Simulation summary

Task: estimate the r²SCAN result for rhombohedral N4 Ta1 Zr3 [R-3m].
Answer: shear modulus of elasticity 161 GPa and tensile modulus 406 GPa

Task: estimate the r²SCAN result for trigonal Al2 Co1 V9 [P-3c1].
Answer: shear modulus of elasticity 74 GPa and tensile modulus 196 GPa

Task: estimate the GGA-PBEsol result for LaHf2N3 [Immm].
Answer: shear modulus of elasticity 110 GPa and tensile modulus 279 GPa

Q: What does r²SCAN give for tetragonal Rh2 Tc1 Ti3 [P4/mmm]?
A: The shear modulus of elasticity is 78 GPa and the tensile modulus is 209 GPa.

Task: estimate the r2SCAN+U+rVV10 result for rhombohedral nickel nitrate [R-3].
Answer: shear modulus of elasticity 20 GPa and tensile modulus 51 GPa

Q: What does r²SCAN give for tetragonal La1 N6 Sr2 W2 [I4/mmm]?
A: The shear modulus of elasticity is 84 GPa and the tensile modulus is 213 GPa.

Q: What does r2SCAN+rVV10 give for tetragonal Al1 Cs3 In2 Te6 [I4/mcm]?
A: The shear modulus of elasticity is 12 GPa and the tensile modulus is 29 GPa.

Q: What does r2SCAN+rVV10 give for tetragonal Sb3 Sr1 Th5 [I4/mmm]?
A: The shear modulus of elasticity is 27 GPa and the tensile modulus is 72 GPa.

Q: What does r²SCAN give for tetragonal Ru4 Si3 Zn2 [P4/mmm]?
A: The shear modulus of elasticity is 84 GPa and the tensile modulus is 223 GPa.

Task: estimate the r²SCAN result for triclinic Ag1 Ge4 Lu7 O20 [P-1].
Answer: shear modulus of elasticity 50 GPa and tensile modulus 126 GPa

Q: What does r2SCAN+U give for monoclinic Ga1 Mo1 O3 [C2/c]?
A: The shear modulus of elasticity is 42 GPa and the tensile modulus is 116 GPa.

Task: estimate the r²SCAN result for monoclinic nickel metasilicate [P21/c].
Answer: shear modulus of elasticity 73 GPa and tensile modulus 185 GPa

Task: estimate the r2SCAN+rVV10 result for KZr2Se3S [Cmcm].
Answer: shear modulus of elasticity 20 GPa and tensile modulus 50 GPa

Q: What does r²SCAN give for hexagonal C2 Ga1 Hf3 [P63/mmc]?
A: The shear modulus of elasticity is 125 GPa and the tensile modulus is 301 GPa.

Q: What does r²SCAN give for hexagonal As2 O6 Pb1 [P63/mcm]?
A: The shear modulus of elasticity is 57 GPa and the tensile modulus is 148 GPa.

Task: estimate the r²SCAN result for tetragonal ordered In0.5Ga0.5N [I-42d].
Answer: shear modulus of elasticity 79 GPa and tensile modulus 204 GPa

Task: estimate the r2SCAN+rVV10 result for rhombohedral Al4 As2 Cs1 La7 Si4 Te2 [R-3m].
Answer: shear modulus of elasticity 40 GPa and tensile modulus 100 GPa

Q: What does r²SCAN give for trigonal S14 V7 Y1 [P-3]?
A: The shear modulus of elasticity is 26 GPa and the tensile modulus is 66 GPa.

Task: estimate the GGA-PBEsol result for tetragonal Mn1 Rh2 Sb1 Zn1 [P4/nmm].
Answer: shear modulus of elasticity 39 GPa and tensile modulus 107 GPa

Q: What does r²SCAN give for tetragonal Ir1 P1 Rh1 [P42/mmc]?
A: The shear modulus of elasticity is 100 GPa and the tensile modulus is 267 GPa.

Q: What does r²SCAN give for tetragonal Al1 Sb2 Ti4 [I4/mcm]?
A: The shear modulus of elasticity is 55 GPa and the tensile modulus is 137 GPa.

Task: estimate the r²SCAN result for monoclinic N19 Nb18 [C2].
Answer: shear modulus of elasticity 194 GPa and tensile modulus 481 GPa

Task: estimate the r2SCAN+rVV10 result for tetragonal Be1 Cu11 In1 Mg2 Sn5 Te20 [I-4].
Answer: shear modulus of elasticity 21 GPa and tensile modulus 56 GPa

Task: estimate the r2SCAN+U result for monoclinic Mg3 O10 W2 [C2/c].
Answer: shear modulus of elasticity 47 GPa and tensile modulus 124 GPa